With DFT (LDA), we obtain for C<sub>6</sub>H<sub>3</sub>Cl<sub>3</sub> [C2/c, No. 15] (at 1 GPa) an electron effective mass of 3.39 electron masses.

Calculations on Al<sub>3</sub>InP<sub>3</sub>Sb [Pmm2, No. 25] ([001] axis strained uniaxially by +1%) with DFT (LDA) (remark: doubtful) yield an electron effective mass of 0.30 electron masses.

With vdW-DF2, we obtain for Cs1 I4 Mg1 Rb1 [Cmmm] an electron effective mass of 0.41 electron masses.

With rev-vdW-DF2, we obtain for magnesium tin oxide (MgSn<sub>5</sub>O<sub>6</sub>) [P4mm, No. 99] (-1% isotropic strain within the (001) plane) an electron effective mass of 0.40 electron masses.

Calculations on C<sub>10</sub>H<sub>8</sub>N<sub>6</sub> [P2<sub>1</sub>/c, No. 14] (sheared by +1.12% between the [100] and [010] axes) with rVV10 yield an electron effective mass of 3.30 electron masses.

With DFT-PBEsol, we obtain for ScN (scandium nitride) [P4<sub>2</sub>/mnm, No. 136] (at the lattice parameters of GaN) an electron effective mass of 0.48 electron masses.

Calculations on MoWSeTe<sub>3</sub> [P-6m2, No. 187] with TASK (remark: doubtful: the gap is so narrow that the bands may be inverted) yield an electron effective mass of 0.41 electron masses.

With AK13, we obtain for InSiTe<sub>3</sub> [C2/m, No. 12] an electron effective mass of 0.70 electron masses.

With rMS-RPBEl, we obtain for Cu3AgNb4O12 [P1] (at 2.5 GPa) an electron effective mass of 0.96 electron masses.

With DFT-r2SCAN, we obtain for Bi<sub>2</sub>Ge<sub>2</sub>O<sub>7</sub> [C2/m, No. 12] an electron effective mass of 0.50 electron masses.

Calculations on Ca4O2TeSe [Amm2] with DFT-r2SCAN yield an electron effective mass of 0.38 electron masses.

With r2SCAN+D3(BJ), we obtain for YbCl<sub>2</sub> (ytterbium(II) chloride) [P-3m1, No. 164] an electron effective mass of 0.68 electron masses.

With DFT-PBEsol, we obtain for rhombohedral Na2InBiI6 [R3] (-1% (0001) biaxial strain) (remark: doubtful) an electron effective mass of 0.50 electron masses.

With WC, we obtain for magnesium lanthanum tin oxide (MgLa<sub>2</sub>SnO<sub>6</sub>) [R-3, No. 148] an electron effective mass of 0.65 electron masses.

Calculations on SnO2 [Pbca] with DFT (LDA) yield an electron effective mass of 0.17 electron masses. Experimentally, SnO2 (P42/mnm) has an electron mass of 0.3 m_e (density-of-states).

With HSE06+D3(BJ), we obtain for C<sub>22</sub>H<sub>8</sub>NiO<sub>6</sub>S<sub>12</sub> [P2<sub>1</sub>/c, No. 14] (at 3 GPa) an electron effective mass of 1.59 electron masses.

Calculations on GaLuO3 [Cmcm] with DFT-r2SCAN yield an electron effective mass of 0.34 electron masses.

Calculations on C6H3I3 [P212121] (at 1.5 GPa) with mTASK yield an electron effective mass of 1.70 electron masses.

With DFT-PBEsol, we obtain for HgAs2 [Pna21] (on the lattice of ZnAs2) an electron effective mass of 0.11 electron masses.

Calculations on Be<sub>4</sub>Mg<sub>2</sub>Se<sub>3</sub>Te<sub>3</sub> [P3m1, No. 156] (at the lattice parameters of Cd<sub>2</sub>Be<sub>4</sub>Se<sub>3</sub>Te<sub>3</sub>) with DFT-HSE06 (remark: doubtful: two programs disagree under PBEsol) yield an electron effective mass of 0.24 electron masses.

With HLE16, we obtain for Al6S2OSe6 [Imm2] an electron effective mass of 0.40 electron masses.

With PBEsol+D3(BJ), we obtain for C8H6S2 [P21/c] (-0.75% uniaxial strain along [001]) an electron effective mass of 2.89 electron masses.

Calculations on MgGeO<sub>3</sub> (magnesium metagermanate) [P2<sub>1</sub>/m, No. 11] (at 4 GPa) with r2SCAN+D3(BJ) yield an electron effective mass of 0.38 electron masses.

Calculations on Cd<sub>2</sub>MgSSe<sub>2</sub> [Imm2, No. 44] with DFT-r2SCAN yield an electron effective mass of 0.16 electron masses.

With LAK, we obtain for HgCd<sub>5</sub>S<sub>3</sub>Te<sub>3</sub> [Cm, No. 8] an electron effective mass of 0.11 electron masses.

Calculations on sodium lithium vanadium sulfide (NaLiV<sub>2</sub>S<sub>4</sub>) [P-3m1, No. 164] (at the lattice parameters of NaLiTa<sub>2</sub>S<sub>4</sub>) with TM yield an electron effective mass of 0.90 electron masses.

With DFT-r2SCAN, we obtain for GaSeS [Pmna, No. 53] an electron effective mass of 0.57 electron masses.

Calculations on Mg3SnSi2O8 [C2/m] (+1% biaxial strain in the (100) plane) with DFT-PBEsol yield an electron effective mass of 2.58 electron masses.

Calculations on Cu2TiSe2Te [Imm2] (-1.5% biaxial strain in the (001) plane) with DFT (LDA) yield an electron effective mass of 0.99 electron masses.

Calculations on Mo3WTe8 [Imm2] with r2SCAN+rVV10 (remark: doubtful) yield an electron effective mass of 0.50 electron masses.

With DFT-PBEsol, we obtain for ScO<sub>2</sub> (scandium dioxide) [C2/m, No. 12] an electron effective mass of 1.54 electron masses.

With DFT-r2SCAN, we obtain for MgNa<sub>2</sub>Br<sub>2</sub>Cl<sub>2</sub> [I4/mmm, No. 139] an electron effective mass of 0.36 electron masses.